Calculations on Sc2PdAu(110) [P4/mmm] (4.7 Å film) with HSE yield a work function φ of 3.5 eV. Calculations on SrBeAsH [P3m1] with GGA-PBEsol yield a Θ_D (elastic) of 443.7 K. Measurements on undoped SnCl2 (Pnma) find a band gap of 3.9 eV. Calculations on a neutral Sn self-interstitial (Sn_i) in SnCl2 [C2/m] (27-atom cell) with optB86b-vdW yield a computed max. energy gap near E_F of 1.316 eV and a computed energy gap between occupied and unoccupied states of 1.316 eV. With DFT-LDA, we obtain for Zr2Ti3Si4 [P21/c] a DOS within ~0.4 eV of E_F of 0.637 states/eV per atom. With r²SCAN, we obtain for a neutral Au vacancy (VAu) (site 2 of 3) in Sr2Au4AlSn3 [P-4m2] (30-atom cell) a DOS within ~0.4 eV of E_F of 0.409 states/eV per atom. With MACE-MPA-0 (machine-learned potential), we obtain for Sc2VC2 [C2/c] a bulk modulus B_0 of 136 GPa. Calculations on the (100) surface of ErFe2B2 [I4/mmm] (3.6 Å film) with PBEsol+DMFT (remark: 4f levels left out) yield a computed energy band gap of 0.0 eV. With GGA-PBEsol, we obtain for Ba2FeBiO6 [Fm-3m] (remark: not the ground state) a net magnetization of 0.3 μ_B/atom.